Simulation summary

LDA on r2SCAN+rVV10 geometries run on freestanding (100)-oriented antipolar Pbca ZrO2 thin film with a thickness of 6 cation layers, indexed on a 10.1 × 5.3 × 5.1 Å cell, with 3 H2O taken up on each face per 27 Å² cell (remark: the same calculation in r2SCAN+rVV10 missed its lab check; the bare film is only metastable) finished: binding energy per adsorbed H2O relative to the pristine film (negative for favorable binding) = -1.641 eV
PBEsol on r2SCAN+rVV10 geometries run on a free-standing (101) film of 5 cation layers cut from tetragonal (P42/nmc) Hf0.5Zr0.5O2, indexed on a 3.6 × 3.6 × 5.2 Å cell, Hf and Zr in alternate planes, with 4 × (O replaced by NH) on each face per 45 Å² cell (remark: not checked against measurements; the bare film is only metastable) finished: formation energy per NH replacing one O of the pristine slab, using NH3 and producing H2O (negative if favorable) = 0.940 eV
r2SCAN on r2SCAN+rVV10 geometries run on a free-standing (010) film of 6 cation layers cut from antipolar orthorhombic (Pbca) HfO2, indexed on a 10.0 × 5.2 × 5.0 Å cell, with 2 H2O taken up on each face per 50 Å² cell (remark: the same calculation in r2SCAN+rVV10 missed its lab check; the bare film is only metastable) finished: binding energy per adsorbed H2O relative to the pristine film (negative for favorable binding) = -2.368 eV